Compound & Space group & Method & Result \\
\hline
SrCeO3 & Pnma & r²SCAN & electron effective mass for density of states calculations 44.85 mₑ; CB to CB+1 separation ΔE at the CBM k-point 0.03 eV; density of states effective mass of holes m$_{dh}$ 5.23 mₑ; smallest principal effective mass of holes 3.06 mₑ; effective hole mass m$_{h}$* along the direction of largest mass 3.64 mₑ; splitting between the top two valence bands at the VBM 0.06 eV \\
W2MoS6 & Cm & r2SCAN+D4 & electron effective mass for density of states calculations 1.33 mₑ; smallest splitting between the lowest and next conduction bands near the conduction band minimum 0.06 eV; lightest principal electron mass 0.40 mₑ; heaviest principal electron mass 4.09 mₑ; CB to CB+1 separation ΔE at the CBM k-point 0.23 eV; density of states effective mass of holes m$_{dh}$ 0.80 mₑ \\